{"compound": "Fe2Si", "space_group": "P-3m1", "system": "Pb substituting for Si, 1 in 12", "method": "HSE12", "D(E) averaged from about 0.4 eV below to about 0.4 eV above EF [states/eV per atom]": 0.278, "electron spin polarization in an energy window around EF [%]": -44.31, "M_tot per cell [μB]": 59.6, "maximum local spin moment [μB]": 3.120}
{"compound": "Zr4SiC2", "space_group": "Cmcm", "system": "Cl_C, 1 in 8", "method": "r2SCAN+SOC", "D(E) averaged from about 0.4 eV below to about 0.4 eV above EF [states/eV per atom]": 0.422}
{"compound": "Mo4Co3", "space_group": "Cmmm", "system": "C_i^{×}, 28-atom cell", "method": "r2SCAN meta-GGA", "D(E) averaged from about 0.4 eV below to about 0.4 eV above EF [states/eV per atom]": 0.901}
{"compound": "CoGa5", "space_group": "I4/mcm", "system": "Cd_Ga (2-fold site), 1 in 20", "method": "BEEF-vdW", "D(E) averaged from about 0.4 eV below to about 0.4 eV above EF [states/eV per atom]": 0.491}
{"compound": "Mg2LaSi2", "space_group": "I4/mmm", "system": "As_Si, 10% As", "method": "AM05", "D(E) averaged from about 0.4 eV below to about 0.4 eV above EF [states/eV per atom]": 0.420}
{"compound": "NbPd2Al", "space_group": "P4/mmm", "system": "Si_Al, 1 in 8", "method": "DFT (PBEsol)", "remark": "doubtful: the average over energy may be far from the value at the Fermi level itself, and can even change the other way", "D(E) averaged from about 0.4 eV below to about 0.4 eV above EF [states/eV per atom]": 0.612}
{"compound": "SrLaAuGe", "space_group": "F-43m", "method": "r2SCAN+SOC", "D(E) averaged from about 0.4 eV below to about 0.4 eV above EF [states/eV per atom]": 0.293}
{"compound": "NiAg2Cu5", "space_group": "R3m", "system": "Cd_Ag (next to 6 Ag and 6 Cu), 25% Cd", "method": "r2SCAN meta-GGA", "D(E) averaged from about 0.4 eV below to about 0.4 eV above EF [states/eV per atom]": 0.431}